Simulation summary

Calculations on a Zn atom (bonded to 4 O; 3.92 Å from the defect) at interstitial H (charge -1; as H on metal; nearest metals Zn at 1.6 Å, In at 1.9 Å, Zn at 2.9 Å, In at 3.1 Å and Ga at 3.2 Å) in amorphous InGaZnO4 quenched at 270 K/ps with r2SCAN (remark: not checked against measurements; a learned potential made the glass; usually not the lowest form at this charge; without the cell's charged background, about 0.2 eV higher per unit of positive charge; with the core hole its sign may differ) yield an initial-state chemical shift of the Zn 1s binding energy from its mean in the defect-free film of 0.09 eV and an initial-state contribution to the Zn 1s binding energy shift, referenced to the same atom with no defect present of -0.10 eV.